With HSE06, we obtain for nitrogen substituting for oxygen in amorphous indium gallium zinc oxide (In:Ga:Zn = 1:2:1) (at an O site originally bonded to Ga at 1.95 Å, Ga at 1.98 Å, Zn at 2.03 Å, In at 2.16 Å, Fermi level at the conduction band minimum, against ½N2 and ½O2) (remark: a learned potential made the glass; not checked against measurements, and a related check on crystals missed; one site in one model) an energy required to form the defect in charge state +1 of 5.30 eV and an energy required to form the defect in charge state -1 of 3.34 eV.
With DD-r²SCAN, we obtain for Mg_Hf in ordered Hf₀.₅Zr₀.₅O₂ in #7 (net spin 1 μB at charge -1 and 0 μB at charge -2) (remark: one charge is never the lowest (negative U); from an extrapolated curve; such barriers missed their lab check, and real ones can be far lower) an activation barrier for capture of an electron at charge -1, Marcus model of 2.01 eV.
With ωB97M(2)//PBE0-D3(BJ), we obtain for the gas-phase reaction WO2(OiPr)2 → WO2H(OiPr) + Me2CO (remark: not checked against measurements) a single-step enthalpy barrier at 298 K of 172.2 kJ/mol.
Calculations on the gas-phase ion-pair formation e⁻ + MoCl2(OMe) → MoCl2⁻ + OCH3⁺ (rearranged) + e⁻ with CCSD(T)//ωB97X-D3(BJ) (remark: not checked against measurements) yield a minimum energy thermochemically required for the reaction at 0 K of 8.64 eV.
With LAK on r²SCAN geometries, we obtain for an In atom (bonded to 6 O; 2.62 Å from the defect) at interstitial H (charge +1; as a hydroxyl; nearest metals Zn at 2.3 Å, Zn at 2.4 Å, In at 2.6 Å, In at 2.6 Å and In at 2.8 Å) in amorphous In-Ga-Zn oxide (In:Ga:Zn = 3:1:2) (remark: such values missed their lab check, which had only other elements; a learned potential made the glass) a ¹¹⁵In quadrupolar coupling constant C_Q of 238 MHz.
With r²SCAN+rVV10, we obtain for a rearranged form of fluorinated wurtzite ZnO(10-10), with F, after adsorbing 1.5 HF per nm² (1.34 nm² cell) (remark: a rebuilt layer, which a real surface needn't reach) a highest occupied state of the slab's upper half relative to the vacuum level of -7.39 eV and a lowest unoccupied eigenvalue of the upper half of the slab, aligned to the vacuum level of -5.45 eV.
With r2SCAN, we obtain for D019 Al3Y(0001) with 16.0 O atoms per nm², deposited at random and annealed (mean of 2 samples, 137 Å² surface cell) (remark: not checked against measurements) a k∥-conserving fraction of electron reflection of 0.47 and an interband reflection probability of electrons of 0.40.
With r²SCAN+rVV10, we obtain for anatase-type TiO₂ containing 1 oxygen vacancy and 1 Ti-site Sr for every 8 formula units (lowest arrangement found, stress-free, space group P1) (remark: not checked against measurements; the anatase cell is probably only metastable; the anatase cell is partly reconstructed) a fraction of O character at the top of the valence band of 0.97, a fractional contribution of titanium to the conduction band edge of 0.93 and a fractional contribution of oxygen to the conduction band edge of 0.07.
Calculations on Pt_ad on free-standing ML h-BN with HSE06 (remark: a hybrid suits the metal reservoir poorly; not checked against measurements) yield a formation energy of the neutral defect relative to bulk fcc Pt of 3.71 eV.
Calculations on breakdown of Rh(CH₂CHCH₂)(CO) already adsorbed on rhodium (111) into Rh(CH₂CHCH₂)* and CO* with RPBE//rev-vdW-DF2 (remark: an earlier saddle may be higher) yield an activation energy (Ea) relative to the adsorbed reactant state of 0.21 eV.
With LAK + Boltzmann transport with a constant mean free path, we obtain for Pd₂In₃ in #164 (r2SCAN structure) (remark: the same calculation in r2SCAN missed its lab check) an ordinary RH (B ∥ a, B → 0, 295 K) of 2.21 ×10⁻¹⁰ m³/C, a normal Hall coefficient at 295 K in a weak magnetic field parallel to c (negative for n-type conduction) of 2.96 ×10⁻¹⁰ m³/C and an orientation-averaged normal Hall coefficient at 295 K (low field, negative for n-type conduction) of 2.46 ×10⁻¹⁰ m³/C.
With PBE0-D3(BJ), we obtain for gaseous Hf(OMe)3(SH) an electric dipole moment of 3.29 D, an E(HOMO) of -6.86 eV, a theoretical HOMO-LUMO separation of 6.43 eV, a vibrational zero-point energy of 348.7 kJ/mol, a molar entropy under standard conditions of pressure, 298 K of 523 J/(mol K) and a harmonic frequency of the mode with the highest IR intensity of 1223 cm⁻¹.
With r2SCAN, we obtain for a Zn atom (bonded to 4 O; 2.36 Å from the defect) at interstitial H (charge -1; as a hydroxyl; nearest metals Zn at 2.4 Å, Ga at 2.5 Å, Zn at 2.5 Å, Zn at 2.5 Å and Ga at 3.0 Å) in amorphous Ga-Zn mixed oxide with a molar Ga-to-Zn ratio of 1:2 (remark: not checked against measurements; a learned potential made the glass; metals trap two of the electrons, and in HSE06 such forms are almost never as stable as charge +1; without the cell's charged background, about 0.2 eV higher per unit of positive charge; with the core hole its sign may differ) an initial-state zinc 1s core-electron binding energy minus its mean value in the film without defects of -0.20 eV and a defect-induced initial-state shift in the Zn 1s binding energy of the same atom of 0.17 eV.
With LDA, we obtain for AlN in the NaCl (B1) structure containing 41.7% scandium on the metal sites (stress-free, one quasi-random Al28Sc20N48 cell) (remark: the same calculation in r2SCAN+rVV10 missed its lab check) an energy difference from the wurtzite phase, E − E_wurtzite of -16.8 meV per formula unit.
With transition-state theory on r²SCAN+rVV10, we obtain for the reaction HfCl4 → HfCl3* + Cl* at a full inhibitor layer of benzotriazole (bound by benzotriazole → C6H4N3* + ½ H2; 4.7 per nm²) on Cu (111), bare (1.48 nm² cell, gas at 10 Pa) (remark: not checked against measurements; from a constrained structure, not a true saddle; with estimated vibrations) an activation energy for reaction out of the adsorbed state from the Arrhenius equation at 250 °C of 2.15 eV, a log10 of the frequency factor for reaction of the adsorbed molecule in s⁻¹ at 250 °C of 12.7, a log10 of the rate constant from the adsorbed state in s⁻¹ at 250 °C of -7.9, a log10 of the reverse rate constant in s⁻¹ at 250 °C of 12.4 and a log10 of the site-normalised forward rate (s⁻¹) at 250 °C, reverse step neglected of -18.1.
Calculations on dissociative electron attachment to gas-phase CoF(NH₂) yielding F⁻ and Co(NH₂) with CCSD(T)//ωB97X-D3(BJ) (remark: not checked against measurements) yield a minimum energy thermochemically required for the reaction at 0 K of 2.23 eV.